First-principles data

RPBE//r2SCAN+rVV10 gives the etch step (*Ge)2(*GeF)SiF + HF(g) → (*Ge)(*GeF)SiF2 + *GeH (HF breaking the Si-Ge back bond; Ge in place of three of the site's Si neighbours) on F/Si(100)-(2×1) with F-Si-Si-F dimers (1.18 nm² surface cell) (remark: r2SCAN+rVV10 missed its lab check on barriers) an activation barrier (from the adsorbed state) of 1.43 eV, a transition-state energy (relative to the separated reactants) of 1.44 eV and a reverse barrier of 1.63 eV.

ωB97M-V//r2SCAN+rVV10 predicts that the reaction O-Hf(NEt2)3* → O-Hf(NEt2)(NEtCHMe)* + HNEt2 (hydrogen transfer between ligands; following O-H* + Hf(NEt2)4 → O-Hf(NEt2)3* + HNEt2; the grafted Hf is bonded to one O and one OH of the surface) on silanol-terminated SiO2(101) in the α-cristobalite structure, α_OH = 4.9 OH/nm² (single silanols only) (1.63 nm² surface cell) (remark: not checked against measurements) has an activation barrier of 1.70 eV.